When cubic SrTiO3 (Pm-3m) (+3% biaxial strain in the (001) plane, other dimensions held) is calculated with PBEsol, the energy difference ΔE with respect to the unstrained lattice is 26.26 meV per atom and the ⟨σ_∥⟩ (tension positive) is 11.32 GPa. We ran MACE-MPA-0+D3(BJ) (machine-learned potential) on YLuAl2O6 (P-3m1) (+1.6% biaxial strain in the (10-10) plane) and found that its energy difference ΔE with respect to the unstrained lattice is 4.796 meV per atom and its ⟨σ_∥⟩ (tension positive) is 4.142 GPa.